DFT results

scandium silver sulfide (Sc4AgS2) (Cmcm, no. 63) by r²SCAN => bulk modulus B 90 GPa
NaAg23(PO4)8 (I-4, no. 82) by r²SCANh => calculated bandgap energy 1.5 eV
Ag2InGaTe4 (I-4), (211) surface by r²SCAN+rVV10 => surface formation energy 0.5 J m⁻²
lanthanum platinum silicide (La2Pt3Si) (R-3m, no. 166), (0001) facet by r²SCAN => surface formation energy 1.1 J m⁻²